Task: estimate the r2SCAN result for a near-interface C dangling bond with three Si neighbours in SiO2 on the polar 4H-SiC surfaces (0.8 Å into the 4H-SiC from interface 2, the C face, (000-1), of 4H-SiC against SiO2, total charge +1, reaction: among the atoms of C-H + H in a bond of the channel, a step that breaks C-H and Si-H and forms C-H and C-Si) (remark: one path at one site in one model; the reactants have a lower arrangement; the products have a lower arrangement; the same calculation in HSE06 missed its lab check).
Answer: reaction energy (negative = exothermic) -0.20 eV

Q: What does r2SCAN give for a dangling bond of Si3≡Si• type near the Si(001)/SiO2 interface (0.7 Å into the Si from interface 2, total charge 0, reaction: Si• + H2 → Si-H + H) (remark: one path at one site in one model; the released atom ends up bonded, not free; an end point may not be fully relaxed; the same calculation in HSE06 missed its lab check)?
A: The reaction energy (negative = exothermic) is 0.10 eV.